DFT results

Compound	System	Theory	Remark	Mean bond length of O [Å]
yttrium and niobium co-doped tetragonal-phase HfO2 (P42/nmc), at 6.25% and 6.25% of cation sites, respectively	clamped to the polar phase's (001) plane at -2% biaxial strain, in its own lowest orientation, one quasi-random Hf28Y2Nb2O64 cell	r2SCAN+rVV10	the tetragonal cell is distorted, and is tetragonal only on average	2.111